Within DFT (r2SCAN), FeBiSr2O6 [C2/m, No. 12] is found to have a r2SCAN mean-field band gap underlying one-shot GW of 0.53 eV.
BeYbCl4 [Pnna, No. 52] (start: r²SCAN) was studied in derived from DFT (r2SCAN), where its r2SCAN mean-field band gap underlying one-shot GW equals 1.87 eV.
Within derived from DFT (r2SCAN), β-strontium cyanamide [R-3m, No. 166] is found to have a r2SCAN mean-field band gap underlying one-shot GW of 3.55 eV.
Within derived from DFT (r2SCAN), Sn3Pb5TiCs12S4 [P1, No. 1] (start: r²SCAN) is found to have a r2SCAN mean-field band gap underlying one-shot GW of 1.05 eV.
Rh(NO3)3 [R-3c] was studied in derived from DFT (r2SCAN), where its r2SCAN mean-field band gap underlying one-shot GW equals 2.04 eV.
FeCdBiSrO6 [P21, No. 4] (start: r²SCAN) was studied in DFT (r2SCAN), where its r2SCAN mean-field band gap underlying one-shot GW equals 0.75 eV.
TcMo5SrK9O24 [P1, No. 1] (start: r²SCAN) was studied in derived from DFT (r2SCAN), where its r2SCAN mean-field band gap underlying one-shot GW equals 3.03 eV.
Ti2Li3KF12 [R-3c, No. 167] (start: r²SCAN) was studied in derived from DFT (r2SCAN), where its r2SCAN mean-field band gap underlying one-shot GW equals 5.46 eV.
Within DFT (r2SCAN), RhFeLa2O6 [P21/c, No. 14] (start: r²SCAN) is found to have a r2SCAN mean-field band gap underlying one-shot GW of 1.15 eV.
Rb3AsTeS3 [Pnma, No. 62] (start: r²SCAN) was studied in derived from DFT (r2SCAN), where its r2SCAN mean-field band gap underlying one-shot GW equals 2.07 eV.
Within derived from DFT (r2SCAN), Al3Mg3N5 [P2/m, No. 10] is found to have a r2SCAN mean-field band gap underlying one-shot GW of 2.72 eV.
platinum(II) sulfide (PtS) [R-3c, No. 167] was studied in derived from DFT (r2SCAN), where its r2SCAN mean-field band gap underlying one-shot GW equals 1.02 eV.
CsRbSc6In6N2O4F40 [P-1, No. 2] (start: r²SCAN) was studied in derived from DFT (r2SCAN), where its r2SCAN mean-field band gap underlying one-shot GW equals 3.93 eV.